| crystal | symmetry | theory | result |
|---|---|---|---|
| C7H5N3OS | P2_1/c, no. 14 | r2SCAN+rVV10 shifted to the HSE06 gap | n(589 nm) at 50° from the a axis 1.56; index of refraction along b at a wavelength of 589 nm 2.00; refractive index n for 589 nm light polarised at 39° to the c axis 2.32 |
| CeClCsS2 | P2_1/m, no. 11 | r2SCAN+rVV10 shifted to the HSE06 gap | refractive index n for 589 nm light polarised at 10° to the c axis 2.11; n(589 nm) at 19° from the a axis 2.31; index of refraction along b at a wavelength of 589 nm 2.64 |
| NaPO2F2 | P-1 | r2SCAN shifted to the HSE06 gap | n(589 nm) at 36° from the a axis 1.39; refractive index n for 589 nm light polarised at 18° to the c axis 1.40; refractive index n at 24° from [010] (λ = 589 nm) 1.44 |
| AgAuF4 | Fddd, no. 70 | r2SCAN shifted to the HSE06 gap | index of refraction for a-polarized light (589 nm) 2.10; index of refraction along b at a wavelength of 589 nm 1.69; refractive index n in the crystallographic c direction at λ = 589 nm 1.92 |
| C26H42N4 | P-1 | r2SCAN+rVV10 shifted to the HSE06 gap | refractive index n at 35° from [010] (λ = 589 nm) 1.62; n(589 nm) at 20° from the a axis 1.70; refractive index n for 589 nm light polarised at 43° to the c axis 1.77 |
| Cl2F2K2Mn | I4/mmm, no. 139 | r2SCAN+U shifted to the HSE06 gap | refractive index at 589 nm (E ⊥ c) 1.58; refractive index n in the crystallographic c direction at λ = 589 nm 1.63 |
| CuO6PtTe | C2/c, no. 15 | r2SCAN shifted to the HSE06 gap | refractive index n for 589 nm light polarised at 21° to the c axis 2.34; n(589 nm) at 27° from the a axis 2.49; index of refraction along b at a wavelength of 589 nm 2.56 |
| C10H9ClN2O4 | Pc, no. 7 | r2SCAN+rVV10 shifted to the HSE06 gap | refractive index n for 589 nm light polarised at 33° to the c axis 1.55; n(589 nm) at 22° from the a axis 1.89; index of refraction along b at a wavelength of 589 nm 2.12 |
| C6H18HgMnN4Sb2Se5 | P-1 | r2SCAN+rVV10 shifted to the HSE06 gap | refractive index n for 589 nm light polarised at 9° to the c axis 2.48; n(589 nm) at 44° from the a axis 2.58; refractive index n at 45° from [010] (λ = 589 nm) 3.60 |
| Na2O6TiW | P4mm, no. 99 | r2SCAN shifted to the HSE06 gap | refractive index at 589 nm (E ⊥ c) 2.31; refractive index n in the crystallographic c direction at λ = 589 nm 2.19 |
| La4Ti3O12 | P-1 | r2SCAN shifted to the HSE06 gap | refractive index n at 39° from [010] (λ = 589 nm) 2.24; n(589 nm) at 12° from the a axis 2.28; refractive index n for 589 nm light polarised at 38° to the c axis 2.32 |
| InIrBr6 | C2 | r2SCAN+rVV10 shifted to the HSE06 gap | refractive index at 589 nm approximately along c* 2.18; n(589 nm) at 4° from the a axis 2.30; index of refraction along b at a wavelength of 589 nm 2.30 |